First-principles data

Compound  Case  Theory  Remark  Segregation energy from the film's middle (negative if favorable) [eV per Dy]
unsupported 6-cation-layer HfO2 (-111) slab cleaved from the monoclinic P21/c phase  bare, defects per 44 Å²: 2 Dy on Hf and 1 V_O, dopant position: cation layer 1 (surface)  PBEsol on r2SCAN+rVV10 geometries  the same calculation in r2SCAN+rVV10 missed its lab check  -1.099